First-principles data

clean Cu(111) surface, (cyclopentadienyl)tris(dimethylamido)hafnium adsorbed on a full inhibitor layer of ethanethiol (bound by EtSH → C2H5S* + ½ H2; 6.1 per nm²), 1.48 nm² cell by rev-vdW-DF2//r2SCAN+rVV10 (remark: not checked against measurements) → non-dissociative adsorption energy (negative if bound) -0.46 eV
clean Y<sub>2</sub>O<sub>3</sub>(111) slab with the bixbyite structure, reaction Y* + 3 HCl(g) + CO(g) → Y vacancy holding 3 H + YCl3(CO)(g) at a top Y atom (originally bonded to 5 O), 1.94 nm² cell by ωB97M-V//r2SCAN+rVV10 (remark: not checked against measurements) → energy change of the overall reaction per etched atom -0.64 eV